Simulation summary

* AlPtCo₆ (R3̄m): r2SCAN shear modulus μ 81 GPa, elastic modulus (E) 212 GPa
* TaFeAcSrO₆ (Pc): r2SCAN+U shear modulus μ 57 GPa, elastic modulus (E) 151 GPa